DFT results

Crystal  Space group  Functional  Result
rhombohedral magnesium gallium selenide (Mg3Ga2Se6)  R3  r2SCAN+rVV10 shifted to the HSE06 gap  ordinary refractive index at 589 nm 2.46; refractive index n in the crystallographic c direction at λ = 589 nm 2.43
orthorhombic barium calcium zirconium oxide (BaCa2Zr2O7)  Imm2  r2SCAN shifted to the HSE06 gap  refractive index n along [100] at λ = 589 nm 2.01; refractive index along the b axis at 589 nm 1.97; refractive index n in the crystallographic c direction at λ = 589 nm 2.00
hexagonal ordered Ba0.5Ca0.5As  P-62m  r2SCAN+rVV10 shifted to the HSE06 gap  ordinary refractive index at 589 nm 2.86; refractive index n in the crystallographic c direction at λ = 589 nm 4.12
tetragonal magnesium niobium vanadium oxide (Mg30NbVO32)  P4/mmm  r2SCAN+U shifted to the HSE06 gap  ordinary refractive index at 589 nm 1.77; refractive index n in the crystallographic c direction at λ = 589 nm 1.76